DFT results

Q: What does r2SCAN + SOC give for valence-band holes in tetragonal zinc tetraphosphide (P4_12_12) (remark: The undoped crystal's own electrons and holes change the coefficient by 10 μV/K or more up to 10¹⁸ per cm³ at 900 K, and the second set's often at heavier doping and lower temperature too. Those values hang on the gap, and on giving electrons and holes the same relaxation time. r2SCAN usually makes a gap too narrow. HSE06 gives these bands a gap of 1.55 eV)?
A: The (PF/τ)_max (300 K) is 32 ×10¹⁰ W/(m K² s), the (PF/τ)_max (600 K) is 57 ×10¹⁰ W/(m K² s) and the (PF/τ)_max (900 K) is 72 ×10¹⁰ W/(m K² s).

Q: What does DFT (r2SCAN) give for cubic Zr6Pt7Al16 (Fm-3m)?
A: The phonon free energy Fph(50 K) is 41 meV/atom, the phonon free energy Fph(100 K) is 38 meV/atom, the phonon free energy Fph(200 K) is 23 meV/atom, the phonon free energy Fph(298 K) is -1 meV/atom, the phonon free energy Fph(600 K) is -117 meV/atom and the phonon free energy Fph(1000 K) is -330 meV/atom.

Task: estimate the r2SCAN + SOC result for n-type conduction in rhombohedral Y2AgF7 (R-3m).
Answer: thermopower S with 1e+18 carriers/cm³ at 600 K -572 μV/K, thermopower S with 1e+19 carriers/cm³ at 600 K -375 μV/K, thermopower S with 1e+20 carriers/cm³ at 600 K -185 μV/K and thermopower S with 1e+21 carriers/cm³ at 600 K -38 μV/K

Q: What does hybrid DFT (HSE06) give for hexagonal HoAgSn (P6_3mc)?
A: The thermopower S (undoped, T = 300 K) is -10 μV/K, the thermopower S (undoped, T = 600 K) is -20 μV/K and the thermopower S (undoped, T = 900 K) is -26 μV/K.

Q: What does HSE06 + SOC give for holes in IrSbSe (Pca21)?
A: The thermopower S with 1e+18 carriers/cm³ at 300 K is 591 μV/K, the thermopower S with 1e+19 carriers/cm³ at 300 K is 395 μV/K, the thermopower S with 1e+20 carriers/cm³ at 300 K is 213 μV/K and the thermopower S with 1e+21 carriers/cm³ at 300 K is 72 μV/K.

Q: What does PBEsol + SOC give for C15 TaV2 (Fd-3m)?
A: The superconducting gap parameter Δ is 0.78 meV, the superconducting gap spread is 40 %, the λL is 78 nm, the coherence length ξ is 31 nm, the phonon-enhanced Sommerfeld coefficient is 18 mJ/(K² mol of formula units) and the electronic density of states N(EF) for both spin directions is 1.54 per eV per atom.

Task: estimate the DFT (r2SCAN) result for monoclinic BaS4O13 (C2/c).
Answer: root-mean-square displacement of barium atoms along a at 298 K 0.113 angstrom, root mean square displacement (RMSD) of Ba along the crystallographic b axis at 298 K 0.126 angstrom, rms displacement of Ba along c at 298 K 0.128 angstrom, root-mean-square displacement of sulfur atoms along a at 298 K 0.122 angstrom, root mean square displacement (RMSD) of S along the crystallographic b axis at 298 K 0.133 angstrom and rms displacement of S along c at 298 K 0.137 angstrom

Task: estimate the DFT (r2SCAN) result for tetragonal Zr3Ge (P4_2/n).
Answer: rms displacement of Zr along c at 298 K 0.080 angstrom, rms vibrational amplitude of zirconium in a direction perpendicular to c at 298 K 0.075 angstrom, rms displacement of Ge along c at 298 K 0.072 angstrom and rms vibrational amplitude of germanium in a direction perpendicular to c at 298 K 0.073 angstrom

Q: What does r2SCAN + SOC give for holes in SrTi2O5 (C2)?
A: The thermopower S with 1e+18 carriers/cm³ at 900 K is 752 μV/K, the thermopower S with 1e+19 carriers/cm³ at 900 K is 553 μV/K, the thermopower S with 1e+20 carriers/cm³ at 900 K is 354 μV/K and the thermopower S with 1e+21 carriers/cm³ at 900 K is 149 μV/K.

Task: estimate the DFT (r2SCAN) result for tetragonal Ba2LaCu2TaO8 (P4/mmm).
Answer: magnetization M 0.0 μ_B/atom

Task: estimate the r2SCAN+U result for monoclinic cobalt hydroxychloride (C2/m).
Answer: Co RMS displacement per axis at 0 K 0.045 angstrom, O RMS displacement per axis at 0 K 0.060 angstrom, H RMS displacement per axis at 0 K 0.139 angstrom and Cl RMS displacement per axis at 0 K 0.057 angstrom

Q: What does hybrid DFT (HSE06) give for monoclinic LiPrO2 (P2_1/c)?
A: The electronic dielectric constant is 3.91, the index of refraction (n) is 1.98, the birefringence magnitude is 0.028, the sub-bandgap reflectance is 0.108 and the electronic polarisability is 5.98 Å³ per formula unit.

Task: estimate the r2SCAN + SOC result for valence-band holes in tetragonal LaYZn2As2O2 (P4mm) (remark: The undoped crystal's own electrons and holes change the coefficient by 10 μV/K or more up to 10¹⁸ per cm³ at 900 K, and the second set's often at heavier doping and lower temperature too. Those values hang on the gap, and on giving electrons and holes the same relaxation time. r2SCAN usually makes a gap too narrow. HSE06 gives these bands a gap of 1.48 eV).
Answer: maximum S²σ/τ at 300 K for abs(S) ≥ 100 μV/K 14 ×10¹⁰ W/(m K² s)

Task: estimate the DFT (r2SCAN) result for trigonal LaMgCuP2 (P3m1).
Answer: rms displacement of La along c at 298 K 0.084 angstrom, rms vibrational amplitude of lanthanum in a direction perpendicular to c at 298 K 0.073 angstrom, rms displacement of Mg along c at 298 K 0.084 angstrom, rms vibrational amplitude of magnesium in a direction perpendicular to c at 298 K 0.096 angstrom, rms displacement of Cu along c at 298 K 0.129 angstrom and rms vibrational amplitude of copper in a direction perpendicular to c at 298 K 0.117 angstrom

Task: estimate the DFT (r2SCAN) result for ScGa2AlO6 (C2/c) (at 300 K).
Answer: median heat-carrier MFP 96 nm, v_median of heat-carrying phonons 4.0 km s⁻¹ and τ_median of heat-conducting phonons 21 ps

Q: What does r2SCAN+rVV10 give for trigonal Mg2Ga2Te2S3 (P-3m1)?
A: The phonon cutoff frequency is 445 cm⁻¹, the mean phonon frequency is 184 cm⁻¹, the Debye temperature θD from the average phonon frequency is 353 K, the largest phonon band gap is 71 cm⁻¹, the zero-point vibrational energy (ZPVE) is 34.3 meV/atom and the constant-volume specific heat capacity at 298 K is 0.385 J g⁻¹ K⁻¹.

Q: What does DFT (r2SCAN) give for monoclinic Zn3TeS2 (Cc) (temperature: 600 K)?
A: The phonon frequency below which 50% of the heat is carried is 42 cm⁻¹ and the phonon frequency below which 90% of the heat is carried is 65 cm⁻¹.

Q: What does r2SCAN + SOC give for n-type conduction in defect chalcopyrite zinc indium selenide?
A: The thermopower S with 1e+18 carriers/cm³ at 300 K is -252 μV/K, the thermopower S with 1e+19 carriers/cm³ at 300 K is -94 μV/K and the thermopower S with 1e+20 carriers/cm³ at 300 K is -26 μV/K.

Q: What does r2SCAN+U give for monoclinic SrCo4O8 (C2/m)?
A: The magnetization M is 0.0 μ_B/atom.

Q: What does r2SCAN + SOC give for n-type conduction in zinc-blende beryllium selenide?
A: The thermopower S with 1e+18 carriers/cm³ at 300 K is -468 μV/K, the thermopower S with 1e+19 carriers/cm³ at 300 K is -273 μV/K, the thermopower S with 1e+20 carriers/cm³ at 300 K is -105 μV/K and the thermopower S with 1e+21 carriers/cm³ at 300 K is -26 μV/K.

Task: estimate the r2SCAN + SOC result for valence-band holes in monoclinic Ag2MgP2S6 (C2/c).
Answer: thermopower S with 1e+18 carriers/cm³ at 300 K 622 μV/K, thermopower S with 1e+19 carriers/cm³ at 300 K 425 μV/K, thermopower S with 1e+20 carriers/cm³ at 300 K 239 μV/K and thermopower S with 1e+21 carriers/cm³ at 300 K 101 μV/K

Task: estimate the DFT (r2SCAN) result for orthorhombic CaSi2B2O8 (Pnma).
Answer: Ca RMS displacement per axis at 0 K 0.049 angstrom, Si RMS displacement per axis at 0 K 0.039 angstrom, B RMS displacement per axis at 0 K 0.050 angstrom and O RMS displacement per axis at 0 K 0.054 angstrom

Task: estimate the DFT (r2SCAN) result for CdAl4O7 (C2/c).
Answer: constant-volume specific heat capacity at 298 K 0.600 J g⁻¹ K⁻¹

Task: estimate the r2SCAN+rVV10 result for monoclinic Cs3AlTe3 (P2_1/c).
Answer: Cs RMS displacement per axis at 0 K 0.055 angstrom, Al RMS displacement per axis at 0 K 0.056 angstrom and Te RMS displacement per axis at 0 K 0.048 angstrom

Q: What does DFT (r2SCAN) give for monoclinic CsIn5S8 (C2/m)?
A: The mean on-site interatomic force constant (IFC) for Cs is 26 N/m, the mean on-site interatomic force constant (IFC) for In is 124 N/m and the mean on-site interatomic force constant (IFC) for S is 109 N/m.

Task: estimate the DFT (r2SCAN) result for monoclinic OsSbTe (P2_1/c) (temperature: 300 K).
Answer: upper cut-off frequency enclosing 50% of the integrated spectral thermal conductivity κ(ω) for 100 nm grains 87 cm⁻¹ and upper cut-off frequency enclosing 90% of the integrated spectral thermal conductivity κ(ω) for 100 nm grains 147 cm⁻¹

Q: What does PBEsol on HSE06 bands give for n-type conduction in α-rhombohedral boron (remark: The power factor isn't converged with the carriers' mesh of wavevectors)?
A: The carrier drift mobility in the a direction at 300 K is 340 cm2/V·s and the drift mobility μc along c at T = 300 K is 130 cm2/V·s.

Q: What does DFT (r2SCAN) give for the Si 2p core level of In2Si2O7 (C2/m) (reference: silicon, in space group 227)?
A: The EB referred to the valence-band maximum (VBM) is 99.34 eV, the ΔBE is 0.55 eV, the initial-state contribution to the core-level shift is -1.65 eV and the final-state contribution to the core-level shift is 2.20 eV.

Q: What does r2SCAN + SOC give for electrons in ZnGaAlTe4 (I-4)?
A: The thermopower S with 1e+18 carriers/cm³ at 300 K is -378 μV/K, the thermopower S with 1e+19 carriers/cm³ at 300 K is -190 μV/K, the thermopower S with 1e+20 carriers/cm³ at 300 K is -61 μV/K and the thermopower S with 1e+21 carriers/cm³ at 300 K is -31 μV/K.

Task: estimate the DFT (r2SCAN) result for hexagonal SrZnOTe (P6_3mc).
Answer: highest longitudinal-optic (LO) polar mode frequency 583 cm⁻¹

Task: estimate the HSE06 + SOC result for valence-band holes in tetragonal ordered MgTe0.75Se0.25 (P-4m2).
Answer: (PF/τ)_max (300 K) 6.7 ×10¹⁰ W/(m K² s), (PF/τ)_max (600 K) 21 ×10¹⁰ W/(m K² s) and (PF/τ)_max (900 K) 38 ×10¹⁰ W/(m K² s)

Q: What does HSE06 + SOC give for electrons in Ba2YInSe5 (Cmc21)?
A: The thermopower S with 1e+18 carriers/cm³ at 900 K is -492 μV/K, the thermopower S with 1e+19 carriers/cm³ at 900 K is -298 μV/K and the thermopower S with 1e+20 carriers/cm³ at 900 K is -137 μV/K.